{"compound": "In2Ga4As3Sb3", "space_group": "P31m", "system": "substitutional tin impurity at the arsenic site, 1 in 9", "method": "HSE06", "calculated max. energy gap near EF [eV]": 0.301, "calculated ε(lowest unoccupied) − ε(highest occupied) [eV]": 0.000}
{"compound": "GdV6Sn6", "space_group": "P6/mmm", "system": "substitutional bismuth impurity at the tin site (6-fold site), 1 in 18", "method": "PET-OMat-S (machine-learned potential)", "ΔE_sub [eV]": 0.88}